| formula | system | functional | quadrupole coupling eQVzz/h of ¹⁷O [MHz] | net spin on the atom (in its Voronoi cell) [electrons] |
|---|---|---|---|---|
| m-hafnia | Ba dopant on a Hf site paired with a W dopant on a Hf site, charge -2, spin 1, about C1 symmetry, nucleus: O with 1 W at 1.97 Å, 1 Hf at 2.01 Å and 1 Ba at 2.56 Å, 1.97 Å from the atom with the most spin | r²SCAN on HSE06 geometries | -2.96 | 0.069 |